DFT results

| Crystal | Space group | Method | Remark | Formation energy [eV per atom] |
|---|---|---|---|---|
| In2GaAlS6 | R3 | MS2 | doubtful: it includes the strain energy of another functional's geometry | -0.76 |
| Sb2Cr2O7 | Fd-3m | PBE+U | - | -1.87 |